{"formula": "kröhnkite-type Na2Mn(SO4)2·2H2O", "xc": "r2SCAN+U", "formation energy [eV/atom]": -1.70, "measured": "formation enthalpy -732.7 kcal/mol for Na2Mn(SO4)2(H2O)2 (298 K)"}
{"formula": "Nb2Cr4C3", "sg": "P4mm", "xc": "r2SCAN", "formation energy [eV/atom]": -0.20}
{"formula": "Fe2AsSe3", "sg": "Pm, monoclinic", "xc": "r2SCAN", "formation energy [eV/atom]": -0.26}
{"formula": "sodium ferrite", "sg": "R32, rhombohedral", "xc": "r2SCAN", "formation energy [eV/atom]": -1.70, "measured": "NaFeO2 (phase not stated): formation enthalpy -706.1 kJ/mol (298.15 K)"}
{"formula": "Pd3Cu4Ag", "sg": "Im-3m, cubic", "xc": "r2SCAN", "formation energy [eV/atom]": -0.10}
{"formula": "LiBa2Ti5O13", "sg": "Cm, monoclinic", "xc": "r2SCAN+U", "formation energy [eV/atom]": -3.15}
{"formula": "IrMoO5", "sg": "P2_1/c, monoclinic", "xc": "r2SCAN+rVV10", "formation energy [eV/atom]": -1.57}
{"formula": "BaZnW2Te6", "sg": "P-1, triclinic", "xc": "r2SCAN", "formation energy [eV/atom]": -0.52}